Simulation summary

Bi2MnFeO6 [P4/mmm]
functional: GGA-PBE
density of states within about 0.2 eV of the Fermi energy: 0.375 states/eV per atom
spin polarisation in the vicinity of the Fermi level: -42.31 %
maximum atom-resolved spin moment: 3.248 Bohr magnetons

CuZr [Cmcm]
functional: GGA-PBE
density of states within about 0.2 eV of the Fermi energy: 1.010 states/eV per atom
average Fermi velocity: 2.271 10⁵ m/s
energy relative to the CsCl-type phase: -20.25 meV per atom

Al$_{3}$Ti$_{2}$ intermetallic [R$\bar{3}$m]
functional: LDA
remark: doubtful
density of states within about 0.2 eV of the Fermi energy: 0.757 states/eV per atom

simple cubic germanium
functional: PW91
density of states within about 0.2 eV of the Fermi energy: 0.488 states/eV per atom

W$_{5}$Co$_{3}$Pt$_{2}$ intermetallic [P4/mmm]
functional: LDA
density of states within about 0.2 eV of the Fermi energy: 0.620 states/eV per atom

Cr$_{2}$CN [P$\bar{6}$m2], -4.5% [0001] uniaxial strain, lateral dimensions fixed
functional: SCAN
density of states within about 0.2 eV of the Fermi energy: 0.433 states/eV per atom

tin zinc sulfide SnZnS$_{2}$ [P4mm]
functional: rev-vdW-DF2
remark: doubtful
density of states within about 0.2 eV of the Fermi energy: 0.179 states/eV per atom

palladium niobium sulfide PdNb$_{2}$S$_{6}$, 2D form, +2.4% in-plane biaxial strain
functional: GGA-PBEsol
density of states within about 0.2 eV of the Fermi energy: 0.147 states/eV per atom

rock-salt tantalum nitride
functional: vdW-DF
density of states within about 0.2 eV of the Fermi energy: 0.402 states/eV per atom
average Fermi velocity: 10.01 10⁵ m/s

SiSn [Cm], +0.75% biaxial strain in the (001) plane
functional: LDA
density of states within about 0.2 eV of the Fermi energy: 0.058 states/eV per atom

IrCu$_{3}$ intermetallic [Cmmm]
functional: AM05
density of states within about 0.2 eV of the Fermi energy: 0.558 states/eV per atom
average Fermi velocity: 5.071 10⁵ m/s

copper hafnium titanium phosphide CuHfTiP$_{3}$ [Pmm2]
functional: LDA
density of states within about 0.2 eV of the Fermi energy: 0.416 states/eV per atom

Al$_{2}$Ru intermetallic [Fm$\bar{3}$m]
functional: GGA-PBEsol
density of states within about 0.2 eV of the Fermi energy: 0.404 states/eV per atom
average Fermi velocity: 7.804 10⁵ m/s
G$_{Hill}$: 42.03 GPa
Young's modulus (Voigt–Reuss–Hill average): 114.2 GPa
second-order elastic constant C$_{11}$: 191.8 GPa
second-order elastic constant C$_{12}$: 105.4 GPa

ordered W$_{0.5}$Mo$_{0.5}$Si$_{2}$ [C2/m], uniaxially strained by +1% along [100]
functional: GGA-PBEsol
remark: doubtful: the average over energy may be far from the value at the Fermi level itself, and can even change the other way
density of states within about 0.2 eV of the Fermi energy: 0.092 states/eV per atom

VMo$_{3}$SeTe$_{7}$, 2D form
functional: PBE+D3(BJ)
density of states within about 0.2 eV of the Fermi energy: 0.361 states/eV per atom

ScB$_{3}$N$_{4}$ [Imm2], same cell size and shape as AlB$_{3}$N$_{4}$
functional: GGA-PBE
density of states within about 0.2 eV of the Fermi energy: 0.134 states/eV per atom

iridium tungsten oxide IrWO$_{4}$ [Cmmm], at p = 5 GPa
functional: GGA-PBEsol
density of states within about 0.2 eV of the Fermi energy: 0.261 states/eV per atom

silver (Ag), uniaxially strained by -2% along [001]
functional: r²SCAN
density of states within about 0.2 eV of the Fermi energy: 0.262 states/eV per atom
average Fermi velocity: 14.64 10⁵ m/s

vanadium dioxide(R)
functional: LDA (VWN)
density of states within about 0.2 eV of the Fermi energy: 0.598 states/eV per atom
spin polarisation in the vicinity of the Fermi level: 68.86 %
maximum atom-resolved spin moment: 0.860 Bohr magnetons

niobium aluminum nitride NbAlN$_{2}$ [P$\bar{3}$m1], +2.4% biaxial strain parallel to (0001), zero out-of-plane strain
functional: r²SCAN
density of states within about 0.2 eV of the Fermi energy: 0.271 states/eV per atom
average Fermi velocity: 4.457 10⁵ m/s
E$_{strain}$: 22.82 meV per atom
mean in-plane stress σ$_{∥}$ (positive = tensile): 14.88 GPa

SbBiCl4I4 [Pmmm]
functional: vdW-DF-cx
density of states within about 0.2 eV of the Fermi energy: 0.634 states/eV per atom

dinickel germanide (Ni$_{2}$Ge) [P6$_{3}$/mmc]
functional: r²SCAN
density of states within about 0.2 eV of the Fermi energy: 0.601 states/eV per atom

CdSiSeTe$_{2}$, 2D form, uniaxial strain of -0.5% in the sheet plane, transverse to the shortest primitive vector
functional: GGA-PBEsol
remark: doubtful
density of states within about 0.2 eV of the Fermi energy: 0.359 states/eV per atom

Pd$_{2}$NiCd intermetallic [Pmm2]
functional: GGA-PBE
density of states within about 0.2 eV of the Fermi energy: 0.942 states/eV per atom
average Fermi velocity: 2.756 10⁵ m/s
spin polarisation in the vicinity of the Fermi level: -34.80 %
maximum atom-resolved spin moment: 0.282 Bohr magnetons